First-principles data

Formula	Space group	Case	Theory	Negative pressure −P at an average linear strain of 0.8% [GPa]	Negative pressure −P at an average linear strain of 2% [GPa]	Negative pressure −P at an average linear strain of 4% [GPa]	Negative pressure −P at an average linear strain of 6% [GPa]	Negative pressure −P at an average linear strain of 8% [GPa]	Negative pressure −P at an average linear strain of 10% [GPa]
TaAl₃	I4/mmm	D022 structure, in hydrostatic tension	r2SCAN	3.28	7.58	13.3	17.6	20.6	22.7